Crystal & System & Functional & Remark & Result \\
\hline
oxygen vacancy in amorphous Ga$_2$O$_3$ & structure 4, 180 atoms per cell & HSE06 (relaxed in HSE06) + transition-state theory with r2SCAN prefactors & a learned potential made the glass; not checked against measurements; corrected for the glass's own relaxation; a lower path may be missing & base-10 logarithm of the defect diffusivity in cm²/s at 100 °C, Fermi energy at the conduction band edge, with trapping at charge 0 -31.0 \\
H_i defect in amorphous Ga-Zn oxide, cation ratio Ga:Zn = 2:1 & structure 1, 168 atoms per cell & HSE06 (relaxed in HSE06) + transition-state theory with r2SCAN prefactors & a learned potential made the glass; the activation energy is too high, to judge by measurements & base-10 logarithm of the defect diffusivity in cm²/s at 100 °C, Fermi energy at the conduction band edge, with trapping at charge -1 -16.3; base-10 logarithm of the defect diffusivity in cm²/s at 200 °C, Fermi energy at the conduction band edge, with trapping at charge -1 -13.0 \\
H_i defect in amorphous In-Hf oxide, cation ratio In:Hf = 5:1 & structure 5, 155 atoms per cell & HSE06 (relaxed in HSE06) + transition-state theory with r2SCAN prefactors & a learned potential made the glass; the activation energy is too high, to judge by measurements on In-Ga-Zn oxides & defect diffusivity at 100 °C in charge state +1, as log10(D in cm²/s) -15.3; defect diffusivity at 200 °C in charge state +1, as log10(D in cm²/s) -12.4; defect diffusivity at 300 °C in charge state +1, as log10(D in cm²/s) -10.5; defect diffusivity at 400 °C in charge state +1, as log10(D in cm²/s) -9.1 \\
H_i defect in amorphous In-Zn oxide, cation ratio In:Zn = 1:2 & sample-averaged & DD-PBE0 + transition-state theory with r2SCAN prefactors & a learned potential made the glass; the activation energy is too high, to judge by measurements & base-10 logarithm of the defect diffusivity in cm²/s at 100 °C, Fermi energy at the conduction band edge, with trapping at charge -1 -17.1; base-10 logarithm of the defect diffusivity in cm²/s at 200 °C, Fermi energy at the conduction band edge, with trapping at charge -1 -13.7; base-10 logarithm of the defect diffusivity in cm²/s at 300 °C, Fermi energy at the conduction band edge, with trapping at charge -1 -11.5; base-10 logarithm of the defect diffusivity in cm²/s at 400 °C, Fermi energy at the conduction band edge, with trapping at charge -1 -10.0 \\